Compound  Space group  System  Method  Calculated Eg^dir [eV]
ordered Ga0.5Al0.5P0.75As0.25  Amm2  +2.4% [010] uniaxial strain  GW (G0W0@PBEsol)  2.003